Simulation summary

| Crystal | Space group | Case | Method | Remark | Result |
|---|---|---|---|---|---|
| β-Si3N4(0001) with 6.0 NH2 and 6.0 NH per nm² | - | etch step (*N)SiF3 + HCl(g) + NH3(g) → *NH + NH3(g) + SiClF3(g) (HCl breaking the last Si-N back bond, with NH3 as the proton's relay; once the site has reacted with 2 HF), 1.50 nm² cell | transition-state theory on HSE06-D3(BJ)//r²SCAN+rVV10 with a CCSD(T) cluster correction | r2SCAN+rVV10 missed its lab check on barriers; a higher saddle may lie on the way; a proton is already shared or passed in the adsorbed state | log10(k/s⁻¹) for barrier crossing from the adsorbed state at 25 °C -10.3; log10(k/s⁻¹) for barrier crossing from the adsorbed state at 250 °C -0.6; log10(k/s⁻¹) for barrier crossing from the adsorbed state at 600 °C 4.6 |
| (001)-oriented polar orthorhombic Hf0.5Zr0.5O2 (space group Pca2_1) between short-circuited titanium-terminated TiN(111) electrodes | - | 8 cation planes thick, ordered alloy, rock-salt TiN strained to fit the film, abrupt single-domain model, polarization counted from cubic fluorite, with 1/2 O removed and 1/2 N added for each outermost cation at its top interface, polarized away from the top interface | r²SCAN+rVV10 | not checked against measurements; the film became distorted at an interface | normal component of the electric field within the film (negative if directed against the polarisation) -4.1 MV/cm |
| non-crystalline In–Ga–Zn oxide with [In]:[Ga]:[Zn] = 1:1:2 | - | Ga atom (with a share of the trapped electrons; neighbours O at 1.87, 1.93 and 2.00 Å; nearest metal In at 2.74 Å; 2.22 Å from the defect) at an O vacancy holding one H (charge -1; as H on metal; the missing O was bonded to 1 In, 1 Ga and 2 Zn; nearest metals In at 2.0 Å, Zn at 2.0 Å, Zn at 2.1 Å, Ga at 2.2 Å and Zn at 3.4 Å) | HSE06 ΔSCF on r²SCAN geometries | not checked against measurements; a learned potential made the glass; metals trap two of the electrons, and in HSE06 such forms are almost never as stable as charge +1; without the cell's charged background, about 0.2 eV higher per unit of positive charge | core-electron binding energy shift ΔCEBE of Ga 2p from the Ga mean in the defect-free film -0.16 eV |
| vacancy-compensated Be-doped Pca2₁ ZrO2, Be on 3.12% of cation sites and vacancies on 1.56% of O sites | - | epitaxially strained to the (111) plane of the polar phase at 0% biaxial strain, in its own lowest-energy orientation, single Zr31BeO63 SQS | DFT-PBEsol | not checked against measurements | shortest lattice parameter of the pseudocubic cell 5.054 Å; intermediate pseudocubic lattice constant 5.065 Å; largest pseudocubic lattice parameter 5.259 Å |
| CH2(ads) → CH(ads) + H(ads) on Al-terminated NiAl(100) | - | - | harmonic transition-state theory on optB88-vdW//rev-vdW-DF2 | the same calculation in rev-vdW-DF2 missed its lab check on barriers | log10(k1/s⁻¹), forward step, T = 200 °C -2.6; log10(k1/s⁻¹), forward step, T = 300 °C 0.3; log10(k1/s⁻¹), forward step, T = 400 °C 2.3; base-10 logarithm of the per-site reverse rate constant in s⁻¹ at 300 °C and unit coverages -0.8 |
| (101) face of α-cristobalite SiO2 carrying 4.9 NH2 per nm² | - | etch step (*O)3SiF + HCl(g) → (*O)2SiClF + *OH (HCl breaking the Si-O back bond), computational cell spanning 1.63 nm² in the surface plane | HSE06-D3(BJ)//r²SCAN+rVV10 with a CCSD(T) cluster correction | not checked against measurements; a proton is already shared or passed in the adsorbed state; the surface is metastable, as it has a lower form | energy of adsorption before reaction (negative = favourable) -0.53 eV |
| bixbyite In2O3 | Ia-3, no. 206 | nearest-neighbor Hf_{In}–F_{i} pair, charge +1, spin 1/2, on the In site with 6 O at a mean 2.19 Å, about C1 symmetry, nucleus: In with 6 O at 2.09 to 2.23 Å, 2.13 Å from the atom with the most spin | hybrid DFT (HSE06) | a lower, rearranged state exists; the isotropic part lacks core polarization | isotropic part of the ¹¹⁵In hyperfine interaction -90.1 MHz; anisotropic ¹¹⁵In hyperfine interaction constant b (A∥ = a + 2b) -2.21 MHz |
| Si(100)-(2×1) with every dimer capped by one OH and one H, the OH groups aligned on one side of the row | - | C atom (in C2H6Ga; bonded to 3 H and Ga; one of 2 alike) of the adsorbed product of the step O-H* + GaMe3 → O-GaMe2* + CH4, at a coverage of 0.85/nm² | HSE06 ΔSCF on r²SCAN+rVV10 geometries | its lab check passed, but had no case like this; the surface is metastable, as it has a lower form; the product may have lower forms | C 1s BE (vs. E_vac of the adsorbate-free surface, one-point calibration to experiment) 288.36 eV |
| homogeneous gas reaction of Ir(CH2CHCH2)(CO)3 with N2O yielding IrO(CH2CHCH2)(CO)3 and N2 by transfer of an oxygen atom | - | - | transition-state theory with Eckart tunneling on PW6B95-D3(BJ)//ωB97X-D3(BJ) | the same calculation in ωB97M-V missed its lab check on rates; the pair may be trapped as a complex; a far lower saddle may exist | log10 k_HPL at 100 °C (k in cm³/molecule/s) -38.8; log10 k_HPL at 200 °C (k in cm³/molecule/s) -33.3; log10 k_HPL at 300 °C (k in cm³/molecule/s) -29.7; log10 k_HPL at 400 °C (k in cm³/molecule/s) -27.1 |
| 12.5 cat% La-doped polar orthorhombic HfO2 (Pca21) with charge-compensating vacancies on 3.12% of the oxygen sites and dopants sequentially filling neighboring cation layers perpendicular to the c axis | - | unstressed, Hf28La4O62 simulation cell, uniform polarization switching through a tetragonal intermediate structure | r²SCAN+rVV10 | the polar phase is strongly distorted; the tetragonal structure is no minimum here, so the path may pass by others | mean anion displacement relative to the cations 0.461 Å; effective charge per anion over the polarization reversal path -1.91 e |
| cyclo[CH(O)CHCHCHCH]* on Rh(100) | - | - | RPBE//rev-vdW-DF2 | the same calculation in rev-vdW-DF2 missed its lab check | formation energy referenced to gas-phase H2O, CH4 and H2 6.51 eV |
| aqueous oxidation of the Ge-Ge bond of Ge(OGeH3)(GeH3)2-GeH3 (a cluster model of germanium under its native oxide) by HO2⁻ | - | 3 additional explicit water molecules, 1 M etchant, stepwise oxidation | ωB97M-V/SMD//B3LYP-D4 | this method missed its lab check | electronic energy change on forming the reactant complex from the isolated reactants -42.9 kJ mol⁻¹; electronic energy of the intermediate (IM, adduct) relative to the separated-reactant asymptote -45.0 kJ mol⁻¹; electronic energy of the second transition state relative to the separated reactants (Ge-O forms, Ge-Ge breaks and O-O breaks) 18.7 kJ/mol; relative electronic energy of the product complex (separated reactants set to zero) -409.6 kJ mol⁻¹ |
| monoclinic ZrO2 | - | nearest-neighbor Al_{Zr}–Cl_{O} pair, charge -1, spin 1/2, on the O site with 3 Zr at a mean 2.09 Å, about C1 symmetry, nucleus: Zr with 7 O at 2.03 to 2.33 Å, 3.96 Å from the atom with the most spin | PBEsol on HSE06 geometries | hardly checked against measurements for such a metal; much of the isotropic part may be the PAW potential's error; the isotropic part is numerically unsure by about 3 MHz; the orbital term is left out, and may be large; the isotropic part lacks core polarization | isotropic component of the ⁹¹Zr hyperfine tensor 5.83 MHz |
| Ni/Zr(0001) (single adatom, B step, triangular microfacet) | - | - | DFT-PBEsol | the adatom is metastable, as it's lower once it enters or rearranges the surface | energy change on moving from the terrace to the foot of the step -0.446 eV |
| clean Ta(110) surface | - | surface Ta atom (bonded to 10 Ta, and to B and Cl of the adsorbate; 0.1 Å above the adsorbate-free surface's top heavy atom; Ta-Ta 2.77 to 3.38 Å, Ta-adsorbate B 2.59 Å, Ta-adsorbate Cl 2.66 Å) beside reacted BCl3 (split into BCl (on Ta) and 2 × Cl (on Ta)), at a coverage of 0.81/nm² | PBEsol ΔSCF on r²SCAN+rVV10 geometries | its lab check passed, but had no case like this; other products may be lower | Ta 4f7/2 BE (vs. EF, one-point calibration to experiment) 22.11 eV; binding energy offset of the tantalum 4f7/2 photoemission peak from the substrate's own peak 0.54 eV |
| hydroxylated α-Al2O3(0001), with 15.3 bridging OH per nm² | - | reaction O-H* + O-Sn(OH)3* → (O)2Sn(OH)2* + H2O (condensation; following O-H* + SnCl4 → O-SnCl3* + HCl and then O-SnCl3* + H2O → O-SnCl2(OH)* + HCl and then O-SnCl2(OH)* + H2O → O-SnCl(OH)2* + HCl and then O-SnCl(OH)2* + H2O → O-Sn(OH)3* + HCl; the grafted Sn is bonded to one O and two OH of the surface), 1.37 nm² cell | r²SCAN+rVV10 | not checked against measurements | reaction energy ΔE with the products at infinite separation 1.56 eV; ΔEr (to separated products, best site found) 1.15 eV; reaction energy with the products still adsorbed 0.41 eV; desorption energy E_des of the gaseous product 1.15 eV |
| reaction SiH3CH3* → CH3* + SiH3* on Si-terminated MnP-type RhSi(011) (axes b < a < c) precovered with 8.8 Cl per nm² | - | 1.58 nm² of surface per periodic cell | rev-vdW-DF2 | this method missed its lab check on clean surfaces' barriers; the saddle has no imaginary mode on a rigid slab; it binds differently on the clean surface | ΔETS relative to the clean surface (gas-phase reference for both) -0.86 eV |
| ZnTe | F-43m | Cl on Te's site, charge +1, C3v symmetry | DFT (r2SCAN) | - | Cl–Zn separation averaged over 3 neighbours of the defect's chlorine atom (64-site supercell, single-k-point sampling) 2.601 Å; total magnetic moment (spin contribution) 0 μB |
| otherwise clean AlSb(110) | - | reaction H* + H* → H2(g) (recombinative desorption) at two bonded surface atoms (Al-H and Sb-H), 1.61 nm² cell | HSE06-D3(BJ)//r²SCAN+rVV10 | not checked against measurements | reaction energy with products at infinite separation 0.16 eV; reaction energy with products still adsorbed 0.03 eV; E_des of the gaseous product 0.13 eV |
| α-GaN | - | nearest-neighbor Fe_{Ga}–Ge_{Ga} pair, charge +1, spin 5/2, about Cs symmetry, nucleus: Fe with 4 N at 1.95 to 2.01 Å, part of the defect and with the most spin | r²SCAN on HSE06 geometries | - | atomic spin population (Voronoi partitioning) 3.996 electrons |
| amorphous InGaZnO4 with a surface OH density of 6.9 nm⁻² | - | band of the bend of OH bonded to Ga and In (mixed with the Si-O stretch of O bonded to Ga and Si; the higher in wavenumber of 2 such; one mode per cell) at the reacting site after the step O-SiH2(NHtBu)* + H2O → O-SiH2(OH)* + tBuNH2 (earlier: SiH2(NHtBu)2 binds at O-H and loses NHtBu as tBuNH2), cell covering 1.2 square nanometres | r²SCAN+rVV10 | such values missed their lab check in r2SCAN+rVV10; one small patch, and a learned potential made the glass; the product may have lower forms | band position (harmonic approximation) 999 cm^-1; harmonic wavenumber ν̃ of the deuterated analogue (D instead of H) 747 cm^-1 |
| single Sc antisite atom on the Si sublattice, 0.4 Å beneath the Sc-terminated (010) surface of ScSi | - | axes labelled so that c < a < b | r²SCAN+rVV10 on rescaled rev-vdW-DF2 geometries | the same calculation in rev-vdW-DF2 missed its lab check on pure metals; run without spin, though it may be magnetic | substitutional energy of Sc at the Si site (μ_Sc and μ_Si from the pure solids) 2.76 eV |
| diffusion of the W self-interstitial along the (103)[010] symmetric tilt grain boundary in C11b WSi2 | - | - | RPBE | not checked against measurements | diffusion barrier along [010] 2.22 eV |
| interstitial H in amorphous In-Mg oxide (In:Mg = 5:1) | - | mean over 3 sites with 1 In + 1 Mg around the site | hybrid DFT (HSE06) | a learned potential made the glass; probably too shallow; leaves out levels buried in the valence band | filled H KS level vs. CBM, -1 charge state -1.53 eV |